Calculated properties

We ran optB88-vdW on Pb4SSe2Te in R3m (remark: doubtful) and found that its electron band mass is 0.13 mₑ.